crystal & case & functional & remark & isotropic ⁸⁹Y hyperfine coupling a [MHz] & axial ⁸⁹Y hyperfine coupling b (A∥ = a + 2b) [MHz] \\
\hline
C-type yttria & Co dopant on an Y site, charge -2, spin 1, on the Y site with 6 O at a mean 2.28 Å, about C1 symmetry, nucleus: Y with 6 O at 2.23 to 2.36 Å, 3.27 Å from the atom with the most spin & r2SCAN on HSE06 geometries & hardly checked against measurements for such a metal; the isotropic part lacks core polarization & 1.74 & 0.32 \\